Calculated properties

F migration (inward) at Al3Ti(110) (Al termination) (θ_F = 5.7 nm⁻² (4 atoms/cell), least-bound atom, IS: lowest subsurface minimum at depth ≤ 2.15 Å, FS: lowest minimum at depth 2.15–5 Å, rest of the adlayer still adsorbed) was studied in rev-vdW-DF2 (remark: not checked against measurements; not the effective barrier, as the route passes a lower minimum that would trap the atom), where its E_TS − E_IS without zero-point energy equals 0.83 eV.

Within HSE06 (partly with r²SCAN force constants) + T-matrix, a nickel dopant on an aluminum site (NiAl) in AlN (q = -2, spin S = 1/2) (remark: not checked against measurements; the defect's scattering is probably a little low; a charged defect's resonance can depend on the cell's size; leaves out scattering by the defect's spin or reorientation; rough, as an atom is too loosely held to be harmonic) is found to have a f_res,min from the phonon scattering phase shifts, sharp or broad resonance of 1.3 THz.

Within r²SCAN+rVV10 on rev-vdW-DF2 geometries, an ordered monolayer of the alcohol C10H5F17O (R-OH → RO* + ½ H2, R = 1H,1H,2H,2H-perfluorodecyl) on clean Cu(100) (remark: this kind of calculation missed its lab check) is found to have a surface density that minimises the energy per adsorbed molecule (2.25, 2.63 and 3.16 compared) of 2.63 molecules/nm².

Those unreacted O-H bonds that were held in place (4 per cell) around the step O-H* + HfCl4 → O-HfCl3* + HCl on hydroxylated hexagonal La2O3(0001) with 10.0 × 10¹⁴ OH per cm² (1.2 nm² surface cell) was studied in finite-field PBEsol (remark: not checked against measurements; one of several forms of this termination; the product may have lower forms; each bond is taken as a local mode), where its total infrared stretching intensity after the reaction step, polarised perpendicular to the surface equals 53 km/mol.

Within DFT-r2SCAN, a Zn atom (bonded to 4 O; 3.31 Å from the defect) at an O vacancy with one H 3.4 Å away (charge -1; as H on metal; the missing O was bonded to 3 In and 1 Zn; the metals nearest to the vacant site are In at 1.7 Å, Zn at 2.0 Å, Zn at 2.2 Å, Zn at 2.7 Å and Zn at 3.0 Å) in non-crystalline In-Zn oxide of metal composition In:Zn = 1:3 (remark: not checked against measurements; a learned potential made the glass; it may ionize in a larger cell; metals trap two of the electrons, and in HSE06 such forms are almost never as stable as charge +1; without the cell's charged background, about 0.2 eV higher per unit of positive charge; with the core hole its sign may differ) is found to have an initial-state Zn 1s core-level binding energy shift relative to the Zn average in the defect-free film of -0.12 eV and an initial-state contribution to the Zn 1s binding energy shift, referenced to the same atom with no defect present of -0.09 eV.

the reactant-side complex (gas-phase ligand exchange, Ta(CH3)3Cl2 + GeH4 → TaH(CH3)3Cl + GeH3Cl) (multiplicity: singlet) was studied in ωB97X-D3(BJ), where its d(Ge–Cl) for the bond formed by the reaction equals 3.63 Å and its Ge-Cl Mayer bond order (bond formed by the reaction) equals 0.00.

Within binary-encounter-Bethe (BEB) theory on G0W0 levels//ωB97X-D3(BJ), gaseous VO(OiPr)2 (name: diisopropoxooxovanadium) (remark: not checked against measurements) is found to have a k_iz (Maxwellian, T_e = 2 eV) of 4.3e-16 m³/s, a k_iz (Maxwellian, T_e = 3 eV) of 4e-15 m³/s, a k_iz (Maxwellian, T_e = 5 eV) of 2.9e-14 m³/s and a k_iz (Maxwellian, T_e = 10 eV) of 1.6e-13 m³/s.

Within DFT-r2SCAN, P bound to a monovacancy in cubic W (Pm-3n) (lowest-energy W site, thermal-equilibrium vacancies, p(P2) = 1 bar, no compound formed) (remark: not checked against measurements) is found to have a log10 of the phosphorus solubility (atoms per host atom) at 100 °C of -5.2, a log10 of the phosphorus solubility (atoms per host atom) at 400 °C of -4.6 and a log10 of the phosphorus solubility (atoms per host atom) at 800 °C of -4.2.

Ru on Ta's site in Ta5N6 (P63/mcm) (the lowest of the inequivalent sites) was studied in optB86b-vdW on r²SCAN geometries (remark: not checked against measurements), where its dissolution energy of Ru with elemental bulk Ru and Ta as reference states equals 2.84 eV.

Nitrogen on the boron site at the undissociated screw dislocation in cubic BN (F-43m) (Burgers vector 1/2⟨110⟩, line along ⟨110⟩, lowest-energy core found, one defect per 10.2 Å of dislocation line) was studied in HSE06 on r²SCAN geometries (remark: the same calculation in r2SCAN missed its lab check in Si), where its dislocation binding energy for a Fermi level 1.71 eV above the valence band maximum, positive if attractive equals 3.11 eV and its dislocation binding energy for a Fermi level 4.51 eV above the valence band maximum, positive if attractive equals 6.45 eV.

Within DFT-HSE06, a magnesium dopant on a germanium site (MgGe) in alpha-quartz GeO2 (total magnetic moment 0 μB for q = 0 and 1 μB for q = -1, metastable configuration at q = 0) (remark: it has rearranged away from the named sites; a lower electronic state was found; such values missed their lab check) is found to have a lattice relaxation energy in charge state 0, starting from the relaxed structure of charge state -1 of 2.09 eV.

Within HSE06 on r²SCAN geometries, a Zn atom (bonded to 5 O; 3.55 Å from the defect) at an O vacancy holding one H (charge +1; as H on metal; the missing O was bonded to 2 In and 2 Zn; nearest metals Zn at 1.9 Å, In at 2.1 Å, In at 2.2 Å, Zn at 2.7 Å and Zn at 3.4 Å) in non-crystalline In-Zn oxide of metal composition In:Zn = 1:2 (remark: such values missed their lab check; a learned potential made the glass; includes a lasting rearrangement of the glass) is found to have a nuclear quadrupole coupling constant C_Q of ⁶⁷Zn of 27.6 MHz.

An O atom (bonded to 1 Ga and 2 Zn; 3.37 Å from the defect) at an O vacancy (charge +2; the missing O was bonded to 2 In, 1 Ga and 1 Zn; nearest metals In at 2.4 Å, In at 2.5 Å, Ga at 2.6 Å, Zn at 2.9 Å and Zn at 3.0 Å) in non-crystalline In–Ga–Zn oxide with [In]:[Ga]:[Zn] = 3:2:1 was studied in DFT-r2SCAN (remark: not checked against measurements; a learned potential made the glass; without the cell's charged background, about 0.2 eV higher per unit of positive charge; with the core hole its sign may differ), where its initial-state O 1s core-level binding energy shift relative to the O average in the defect-free film equals -0.40 eV and its initial-state contribution to the O 1s binding energy shift, referenced to the same atom with no defect present equals 0.03 eV.

Cr-doped antipolar orthorhombic Pbca HfO2 with 12.5% Cr on the cation sites and 3.12% charge-compensating O vacancies on the O sites (fully relaxed, single Hf28Cr4O62 SQS) was studied in r²SCAN+rVV10, where its volume/cation equals 32.35 Å3 and its total magnetic moment of the cell (spin only, ferromagnetic initialization) equals 12 μ_B.

Within DFT-r2SCAN, an In atom (bonded to 4 O; 3.37 Å from the defect) at an O vacancy holding one H (charge +1; as H on metal; the missing O was bonded to 4 In; nearest metals In at 2.1 Å, In at 2.1 Å, In at 2.4 Å, In at 2.5 Å and In at 3.5 Å) in amorphous form of In2O3 (remark: not checked against measurements; a learned potential made the glass; without the cell's charged background, about 0.2 eV higher per unit of positive charge; with the core hole its sign may differ) is found to have an initial-state In 1s core-level binding energy shift relative to the In average in the defect-free film of 0.39 eV and an initial-state contribution to the In 1s binding energy shift, referenced to the same atom with no defect present of 0.05 eV.

Au on Si's site in 3C-SiC (F-43m) (3C polytype, charge -2, spin 1/2, about Cs symmetry, nucleus: C with 3 Si at 1.82 to 1.84 Å and 1 Au at 2.14 Å, with the most spin) was studied in r²SCAN on HSE06 geometries, where its atomic spin population (Voronoi partitioning) equals 0.297 electrons.

An O atom (bonded to 2 Ga and 1 Zn; 2.53 Å from the defect) at interstitial H (charge +1; as a hydroxyl; nearest metals Ga at 2.3 Å, Zn at 2.3 Å, Ga at 2.6 Å, Ga at 2.7 Å and Ga at 2.8 Å) in non-crystalline Ga-Zn oxide of metal composition Ga:Zn = 5:1 was studied in LAK on r²SCAN geometries (remark: such values missed their lab check; a learned potential made the glass; includes a lasting rearrangement of the glass), where its ¹⁷O quadrupolar coupling constant C_Q equals 5.41 MHz.

the elementary step AlHF* + * → AlH* + F* on Ni2Al3(10-11) with Al termination was studied in harmonic transition-state theory on RPBE//rev-vdW-DF2, where its log10 k_fwd (s⁻¹) at 200 °C equals 8.5, its log10 k_fwd (s⁻¹) at 300 °C equals 9.2, its log10 k_fwd (s⁻¹) at 400 °C equals 9.7 and its log₁₀(k_−1/s⁻¹), reverse step, per site with θ = 1 for each reacting adsorbate, T = 300 °C equals 8.4.

Within DFT-HSE06, a manganese dopant on a silicon site (MnSi) in orthorhombic Si2N2O (Cmc21) (charge -2, spin 5/2, about C1 symmetry, nucleus: Si with 1 O at 1.64 Å and 3 N at 1.64 to 1.75 Å, 3.21 Å from the atom with the most spin) (remark: the isotropic part lacks core polarization) is found to have an isotropic hyperfine constant a(²⁹Si) of -3.36 MHz and an anisotropic part b of the silicon-29 hyperfine interaction (where A∥ = a + 2b) of -0.44 MHz.

Within HSE06 ΔSCF on r²SCAN geometries, a Zn atom (neighbours O at 1.89, 1.95 and 1.99 Å; H at 1.76 Å; nearest metal Zn at 2.77 Å; 1.76 Å from the defect) at an O vacancy with one H 3.6 Å away (charge -1; as H on metal; the missing O was bonded to 2 In and 1 Zn; the metals nearest to the vacant site are In at 1.6 Å, In at 2.1 Å, In at 2.2 Å, Zn at 2.6 Å and Zn at 3.1 Å) in non-crystalline In–Ga–Zn oxide with [In]:[Ga]:[Zn] = 3:1:1 (remark: not checked against measurements; a learned potential made the glass; it may ionize in a larger cell; metals trap two of the electrons, and in HSE06 such forms are almost never as stable as charge +1; without the cell's charged background, about 0.2 eV higher per unit of positive charge) is found to have a Zn 2p XPS binding energy shift vs. the mean over Zn atoms in the defect-free film of 0.90 eV.

Within harmonic transition-state theory on optB88-vdW//rev-vdW-DF2, Nb(CH3)3Cl2* + H* → Nb(CH3)2Cl2* + CH4* at the Si-terminated (10-12) facet of NbSi2 with 9.8 H per nm² already preadsorbed (supercell area of 1.53 nm²) (remark: the same calculation in rev-vdW-DF2 missed its lab check on clean surfaces' barriers; the layer rearranges into a higher form than its reference, and a lower one may exist; may be too fast, as any rise to the separated fragments isn't counted) is found to have a lg(k_f/s⁻¹) at 200 °C, site-normalised, unit coverages of 8.7, a lg(k_f/s⁻¹) at 300 °C, site-normalised, unit coverages of 9.6 and a lg(k_f/s⁻¹) at 400 °C, site-normalised, unit coverages of 10.2.

monolayer PtSe2 on a polar monolayer of α-In2Se3-type Al2Se3 (1×1 on 1×1 cells, the polar layer strained to fit, the polar layer's dipole away from PtSe2, which lies on its sixfold side) was studied in rev-vdW-DF2 (remark: not checked against measurements), where its ΔE_v (PtSe2 edge minus polar-layer edge) equals 0.905 eV, its E_v of PtSe2 (vacuum level below the polar layer set to zero) equals -3.879 eV, its E_CBM(PtSe2) − E_CBM(polar layer) equals 0.593 eV and its PtSe2 CBM referenced to the vacuum level on the polar-layer side equals -2.575 eV.

A carbon dopant on a tellurium site (CTe) in monoclinic BiSbTe3 (P2/m) (ordered alloy, Wyckoff position 1a, neighbors: 4 Sb + 2 Bi, mean distance 3.21 Å) was studied in DFT-HSE06, where its d_min(C–Sb), q = -2 equals 2.21 Å and its Δr(C) from the lattice site, q = -2 equals 0.82 Å.

The band of the symmetric P-H stretch of PH2 bonded to Si (one mode per cell) at the reacting site after the step PH3(g) → PH2* + H* (at the two atoms of one dimer (bare Si and bare Si)) on clean Si0.75Ge0.25(001)(2×1) (2.4 nm² surface cell) was studied in r²SCAN+rVV10 (remark: the product may have lower forms), where its harmonic frequency equals 2343 cm-1, its anharmonicity-corrected wavenumber (Morse model) equals 2249 cm-1 and its harmonic frequency with H replaced by D equals 1680 cm-1.

Within HISS + transition-state theory with r²SCAN prefactors, H_i defect in amorphous In-Ga-Zn oxide, cation ratio In:Ga:Zn = 2:1:1 (S5 (171-atom structural model)) (remark: a learned potential made the glass; the activation energy is too high, to judge by measurements) is found to have a log10 of the frequency factor D_0 for diffusion in cm²/s, charge +1, 100–400 °C of -1.3.

A Zn atom (bonded to 4 O; 3.88 Å from the defect) at interstitial H (charge -1; as H on metal; nearest metals Zn at 1.6 Å, In at 2.0 Å, In at 2.7 Å, Zn at 2.7 Å and Zn at 2.8 Å) in non-crystalline In-Zn oxide of metal composition In:Zn = 1:1 was studied in DFT-r2SCAN (remark: such values missed their lab check; a learned potential made the glass; usually not the lowest form at this charge; includes a lasting rearrangement of the glass), where its nuclear quadrupole coupling constant C_Q of ⁶⁷Zn equals 26.4 MHz and its electric-field-gradient (EFG) asymmetry η equals 0.21.

Within RPBE//rev-vdW-DF2, the surface reaction Al(CH3)3(a) → Al(CH3)2(a) + CH3(a) on Al-terminated RuAl(100) with F preadsorbed at 13.0 atoms nm⁻² (supercell area of 1.07 nm²) (remark: the surface itself rearranges; the layer rearranges into a higher form than its reference, and a lower one may exist; an earlier saddle may be higher; the reactant is unbound in this method, so this means little) is found to have a barrier height from the adsorbed reactant to the transition state of 0.20 eV.

Within PBEsol on r²SCAN geometries, Re on Ir's site in IrSi (Pnma) (remark: not checked against measurements) is found to have a dissolution energy of Re with elemental bulk Re and Ir as reference states of 1.35 eV.

Within transition-state theory on r²SCAN on r²SCAN+rVV10 geometries, one triplet O2 molecule in amorphous Y2Si2O7 network (remark: not checked against measurements; a learned potential made the glass; the search can miss sites where the gas takes an electron or reacts; uncertain by an order of magnitude or more; a real film may be far more permeable; in some cells a lower path may be missing, or what the saddle joins is unconfirmed, or the barrier is only a lower bound for its path, or the gas is partly an ion, which semilocal DFT favours, or some of the gas's spin passes to the glass, or one of the path's saddles is unconfirmed, so the barrier may be too low, or the top is approximate, as no saddle converged) is found to have a log10 permeability in mol/(m s Pa) at 25 °C (dilute-gas limit, median of 5 cells) of -67.3, a log10 permeability in mol/(m s Pa) at 200 °C (dilute-gas limit, median of 5 cells) of -48.2, a log10 permeability in mol/(m s Pa) at 400 °C (dilute-gas limit, median of 5 cells) of -38.5 and a log10 permeability in mol/(m s Pa) at 900 °C (dilute-gas limit, median of 5 cells) of -28.5.

Within DFT-PBEsol, P42/nmc tetragonal HfO2, La on 6.25% of cation sites, compensating O vacancies on 1.56% of O sites (polar-phase (111) in-plane lattice, ε_∥ = +1%, this phase in its lowest-energy epitaxial orientation, single quasirandom Hf30La2O63 supercell) (remark: the same calculation in r2SCAN+rVV10 missed its lab check; the tetragonal cell is distorted, and is tetragonal only on average) is found to have an energy relative to the polar orthorhombic Pca2_1 film of 20.3 meV per formula unit.

Within r²SCAN ΔSCF on r²SCAN+rVV10 geometries, a C atom (in a molecule with no bond to the surface; bonded to H, N and 2 C; one of 2 alike) of intact adsorbed SiH3(NiPr2) on α-cristobalite SiO2 (101) with silanol number α_OH = 4.9 nm⁻² (single silanols) (surface coverage 0.61 nm⁻²) (remark: not checked against measurements) is found to have a core-level C 1s binding-energy shift (relative to C bonded to H, N and 2 C in gaseous SiH3(NiPr2)) of 0.08 eV.

the reactant complex of the gas-phase ligand exchange Ru(dmpd)2 + AlCl3 → Ru(dmpd)Cl + Al(dmpd)Cl2 (singlet; dmpd: 2,4-dimethylpentadienyl) was studied in r²SCAN-D4//ωB97X-D3(BJ) (remark: not checked against measurements), where its relative enthalpy at 298 K (vs. separated reactants) equals -80.4 kJ/mol.